Computed values

WRuIr₂O₈ (No. 10) was studied in rSCAN (remark: doubtful: it includes the strain energy of another functional's geometry), where its E_mix (ref. WRu₃O₈ and WIr₃O₈, both P2/m) equals -6.633 meV per atom.